Computed values

formula; space group; case; method; remark; result; experiment
trigonal Fe2SrSb2; P-3m1; -; r²SCAN; doubtful; lowest optical phonon at the zone centre (negative if imaginary) 54.32 cm⁻¹; -
monoclinic BiSbTe; C2/m; at p = 1 GPa; HSE06+D3(BJ); -; lowest optical phonon at the zone centre (negative if imaginary) -26.08 cm⁻¹; -
trigonal Hg3Cd3Se5Te; P3m1; -; Stillinger-Weber (force field); -; lowest optical phonon at the zone centre (negative if imaginary) 24.90 cm⁻¹; -
tetragonal AgPd5Te; P4/mmm; -; HSE06; -; lowest optical phonon at the zone centre (negative if imaginary) 89.00 cm⁻¹; -
rhombohedral Sc4HgAs4Se; R3m; +3% [11-20] uniaxial strain; PBEsol; -; lowest optical phonon at the zone centre (negative if imaginary) 11.38 cm⁻¹; -
MgSc3Pt2; P4/mmm; -; PET-MAD-S 1.6 (machine-learned potential); -; lowest optical phonon at the zone centre (negative if imaginary) 64.45 cm⁻¹; -
4H-carborundum; P6_3mc; ε_biax = -0.5% in the (11-20) plane; r²SCAN; -; "lowest optical phonon at the zone centre (negative if imaginary) 199.9 cm⁻¹; mean lattice thermal conductivity at 300 K 430.5 W/(m K); lattice thermal conductivity across the c axis at 300 K 461.8 W/(m K); lattice thermal conductivity along the c axis at 300 K 367.8 W/(m K); mean lattice thermal conductivity at 300 K with a single isotope of each element 487.0 W/(m K)"; "SiC (4H, P63mc): thermal conductivity = 4.9 W/(cm K), or 490 W/(m K) (very high purity, lightly n-type), thermal conductivity = 4.8 W/(cm K) (single crystal, 5e+15 carriers per cm³, in the basal plane, 298 K, n-type, steady-state temperature difference); unstrained SiC (4H, P63mc): thermal conductivity = 324 W/(m K) (single crystal, along c, 300 K, semi-insulating)"
orthorhombic Zn3TeS2; I2_12_12_1; ε_biax = +1% in the (001) plane; r²SCAN; -; "lowest optical phonon at the zone centre (negative if imaginary) 53.15 cm⁻¹; mean electronic relative permittivity 8.387; long-wavelength refractive index (mean over directions) 2.896"; -
tetragonal ThNBr (thorium nitride bromide); P4/nmm; -; PET-OMat-S (machine-learned potential); doubtful: it relaxed to a cell whose proportions differ from the given one's by over 8%; lowest optical phonon at the zone centre (negative if imaginary) 58.42 cm⁻¹; -
rhombohedral HfY2MgO6; R-3; -; LDA; -; lowest optical phonon at the zone centre (negative if imaginary) 128.2 cm⁻¹; -
L21 AlPd2Zr; -; (001) biaxial strain, ε_∥ = +3%, ε_⊥ = 0; EAM (force field); -; lowest optical phonon at the zone centre (negative if imaginary) 106.8 cm⁻¹; -
TiNbGaAl; Pmmm; -; PBEsol; -; lowest optical phonon at the zone centre (negative if imaginary) 169.2 cm⁻¹; -